ZnSnAs2 in R3m; r2SCAN+rVV10; density 5.55 g/cm³; energy above competing phases 41 meV/atom; cohesive energy 3.03 eV/atom; states at Fermi level 0.02 per eV per atom [measured: ZnSnAs2 (chalcopyrite, I-42d): density 5.53 g/cm³ (pycnometric)]
TiMoC$_{2}$ in R$\bar{3}$m; r2SCAN meta-GGA; density 6.85 g/cm³; energy above competing phases 108 meV/atom; cohesive energy 6.90 eV/atom; states at Fermi level 0.31 per eV per atom
Sc$_{2}$TeS$_{2}$ in Immm; r2SCAN+rVV10; density 3.77 g/cm³; energy above competing phases 25 meV/atom; cohesive energy 5.35 eV/atom
CsCl-type thallium iodide in Pm$\bar{3}$m; r2SCAN+rVV10; density 7.50 g/cm³; energy above competing phases 9 meV/atom; cohesive energy 2.62 eV/atom [measured: density 7.45 g/cm³ (cubic, calculated from unit cell), cohesive energy 98.9 kcal/mol (CsCl type)]
Pb$_{8}$Ti$_{7}$WO$_{24}$ in Pm$\bar{3}$m; HSE06 hybrid DFT; density 8.72 g/cm³; energy above competing phases 89 meV/atom
V36Rh17SiC18 in P-6m2; r2SCAN meta-GGA; density 7.77 g/cm³; energy above competing phases 30 meV/atom; cohesive energy 6.14 eV/atom; states at Fermi level 0.72 per eV per atom
Ag$_{8}$Cu$_{8}$Zn$_{7}$ZrSn$_{8}$Se$_{32}$ in I$\bar{4}$; r2SCAN+rVV10; density 5.69 g/cm³; energy above competing phases 61 meV/atom; cohesive energy 3.41 eV/atom; states at Fermi level 0.13 per eV per atom
BiSc$_{3}$S$_{6}$ in C2/c; r2SCAN+D4; density 3.87 g/cm³; energy above competing phases 31 meV/atom